| Formula | Space group | Case | Method | Remark | Result |
|---|---|---|---|---|---|
| rhombohedral LiNbO3 | R3c | interstitial Ar atom (Ar_i) | G₀W₀@r2SCAN + r2SCAN relaxation energies | the carriers may be the host's own; a lower state may be missing; a charge may not be stable; the host's gap is unsure; the carriers probably lie mostly on the host's atoms; the guest may have taken a host atom's site; not converged with the cell's size; not checked against measurements | transition level above valence band (+3/+2) 1.41 eV |
| Mn_Mo with adjacent adsorbed H in monolayer 2H-MoTe2 without substrate | - | - | DFT-HSE06 | the defect holds the carrier little better than the perfect sheet does; the same atoms are lower as another defect; such values missed their lab check | transition level above valence band (-1/-2) 1.82 eV; transition level below conduction band (-1/-2) -0.25 eV; transition level relative to the vacuum level (-1/-2) -3.40 eV |
| monoclinic HfO2 | - | Ta–N complex (Ta_Hf–N_i), in its lowest form at each charge | DFT-HSE06 | the pair may not be bound; not checked against measurements | transition level above valence band (+3/+2) 1.82 eV; pressure coefficient of the transition level's height above the valence band (+3/+2) -20 meV/GPa; pressure coefficient of the transition level's depth below the conduction band (+3/+2) 20 meV/GPa |
| Ga7AlAs8 | F-43m | Ir on Al's site, an ordered alloy | DD-RSH-CAM | spin-orbit coupling matters here, and is left out; less sure for a partly filled d or f shell; a charge may not be stable; a lower state may be missing | transition level above valence band (+2/+1) 0.14 eV; transition level below conduction band (+2/+1) 1.57 eV |
| InAl3P4 | P-43m | interstitial B, an ordered alloy | r2SCAN with HSE06 band edges | a lower state may be missing; the host's gap may be too narrow | transition level above valence band (+1/0) 1.71 eV; transition level below conduction band (+1/0) 0.70 eV; transition level above valence band (0/-1) 2.02 eV; transition level below conduction band (0/-1) 0.38 eV |
| Sc on Hf's site in free-standing monolayer 1T-HfS2 | - | - | r2SCAN+rVV10 | a shallow level, mostly set by the cell's size; depends on the cell's size; such values missed their lab check | transition level above valence band (0/-1) 0.22 eV; transition level below conduction band (0/-1) 1.40 eV; transition level relative to the vacuum level (0/-1) -6.49 eV |
| α-quartz SiO2 | P3221 | S on O's site next to interstitial H, net spin 1 μB at charge 0 and 0 μB at charge -1, in a metastable form at charge 0 | DD-r2SCAN | one charge is never the lowest (negative U) | transition level above valence band (0/-1) 5.91 eV; transition level below conduction band (0/-1) 4.67 eV |
| sinoite (Si2N2O) | - | B–vacancy complex (B_Si–V_O), in its lowest form at each charge | DFT-HSE06 | not checked against measurements | transition level above valence band (+1/0) 2.82 eV; pressure coefficient of the transition level's height above the valence band (+1/0) -3 meV/GPa; pressure coefficient of the transition level's depth below the conduction band (+1/0) 61 meV/GPa |
| cubic Sc2O3 | Ia-3 | Ce on Sc's site, on the 8a site with 6 O neighbours at a mean 2.12 Å | r2SCAN with HSE06 band edges | less sure for a partly filled d or f shell; the host's gap may be too narrow; not checked against measurements | transition level above valence band (+1/0) 3.53 eV; transition level below conduction band (+1/0) 2.16 eV |
| zinc-blende SiGe | F-43m | Ga on Si's site next to a vacancy of Ge, an ordered alloy, net spin 0 μB at charge +1 and 1 μB at charge 0 | DD-r2SCAN | the same atoms are lower as another defect | transition level above valence band (+1/0) 0.06 eV; transition level below conduction band (+1/0) 1.03 eV |
| MgZn7Se8 | F-43m | P at the Mg position (P_Mg), an ordered alloy | DD-RSH-CAM | - | transition level above valence band (+1/0) 2.02 eV; transition level below conduction band (+1/0) 1.18 eV; transition level above valence band (0/-1) 2.64 eV; transition level below conduction band (0/-1) 0.56 eV |
| HfSiO4 | I41/amd | Pt at the Si position (Pt_Si) | G₀W₀@r2SCAN + r2SCAN relaxation energies | spin-orbit coupling matters here, and is left out; less sure for a partly filled d or f shell; an unsure finite-size correction; the host's gap may be too narrow; not converged with the cell's size; not checked against measurements | transition level above valence band (-2/-4) 5.48 eV |